{"compound": "CaMg3B16", "space_group": "Pm, #6", "method": "r2SCAN", "Mg–neighbour distance averaged over the 11 closest atoms [Å]": 2.625, "Ca–neighbour distance averaged over the 11 closest atoms [Å]": 2.676}